Computed values

rhombohedral La₂Co₇ by r2SCAN meta-GGA => ρ 8.25 g/cm3, energy above the convex hull of competing phases 91 meV atom⁻¹, atomization energy per atom 4.49 eV atom⁻¹, density of states at the Fermi level 0.90 per eV per atom
ordered Hg₀.₀₆₂₅Cd₀.₄₃₇₅Zn₀.₅Te₀.₇₅Se₀.₂₅ [#1], start: r²SCAN by GW (G₀W₀@r2SCAN) => computed E_gap 1.9 eV
BaRuB [#129] by r2SCAN meta-GGA => G 17 GPa, E-modulus 43 GPa
Hf₂AlSi [#38], (001) face by r2SCAN meta-GGA => surface energy γ 2.2 J m-2
SrMg₂O₃ [#164] by HSE06 hybrid DFT => computed direct gap Eg^dir 5.21 eV
Ba₄Ir₂O₉ [#150] by r2SCAN meta-GGA (remark: the magnetic order is undecided) => largest atomic magnetic moment 0.82 Bohr magnetons, net magnetization 0.00 T, ferromagnetic stabilization energy relative to the lowest competing magnetic order -2 meV per magnetic atom
arsenolite (As₄O₆) [#227], Br replacing O by the study of a defect in HSE06 (with r2SCAN+rVV10's lattice and size correction) => HSE06 donor charge transition level below the conduction band minimum 2.59 eV, acceptor transition level of the defect above the valence band maximum (HSE06) 2.84 eV, deepest defect level from the nearest band edge (HSE06) 2.59 eV
Y₂₄Al₇OsO₄₈ [#8] by r2SCAN meta-GGA => computed E_gap 1.0 eV